Computed values

Formula; Space group; System; Functional; Hole eff. mass (directional harmonic avg.) [m_e]; ΔE vs. the undeformed cell [meV per atom]; Average of the two in-plane principal stresses (tension taken as positive) [GPa]
bismuth tribromide; #182; (0001) biaxial strain, ε∥ = -4.5%, ε⊥ = 0; rev-vdW-DF2; 3.816; 29.80; -3.627